We ran HSE06 on monoclinic Al1 Mg2 Na1 S3 Se1 (Cm, monoclinic) (biaxial ε∥ = -2%, (010) plane) and found that its theoretical band-gap energy is 4.19 eV. We ran r2SCAN on trigonal Bi2 Cs1 Hg4 Li1 (P3m1, trigonal) and found that its theoretical band-gap energy is 0.00 eV.